Within PBEsol, Ba2N2F(010) (C2/c) (slab thickness = 8.2 Å) is found to have a calculated direct band gap of 0.166 eV. Within HSE06, a 2D form of GeTe (R-3m) (1-layer-thick film) is found to have a calculated direct band gap of 1.223 eV. Within HISS, CdSe (P4_2/mnm) is found to have a calculated direct band gap of 2.046 eV. Measurements on CdSe (hexagonal, P63mc) find a band gap of 1.74 eV. Within HISS, the (010) surface of AgSn2As3 (Cc) (12.8 Å film) is found to have a calculated direct band gap of 0.567 eV. ordered Si0.5Sn0.5(001) (Fmmm) (11.0-Å-thick slab passivated with hydrogen) was studied in r2SCAN+SOC, where its calculated direct band gap equals 0.174 eV. ZnRbP(11-20) (P6_3/mmc) (slab thickness = 4.1 Å) was studied in r2SCAN, where its calculated direct band gap equals 1.692 eV. Within r2SCAN, Ge2HfTiO6 (R3m) is found to have a calculated direct band gap of 2.744 eV. Within HSE03, TiSi2C3(010) (Imm2) (slab thickness = 9.6 Å) is found to have a calculated direct band gap of 0.859 eV. AlCuSTe(010) (Cc) (slab thickness = 15.9 Å) was studied in HSE03, where its calculated direct band gap equals 2.219 eV. Within HSE06, TaCsSBr4 (C2) is found to have a calculated direct band gap of 3.123 eV and a directionally averaged hole effective mass (harmonic mean) of 1.462 m_e. Within HISS, Zn2TlCsSb2 (P-3m1) is found to have a calculated direct band gap of 1.215 eV. Within HISS, Bi2Mg2Ba(101) (I4/mmm) (slab thickness = 13.2 Å) is found to have a calculated direct band gap of 1.325 eV.